bulk diffusion of fluorine in bcc tungsten by RPBE (remark: the same calculation in r2SCAN missed its lab check) -> migration barrier of the interstitial F 0.33 eV